First-principles data

Q: What does r²SCAN give for AgSbCl₆ (R3̄)?
A: The V/N is 25.9 Å^3/atom.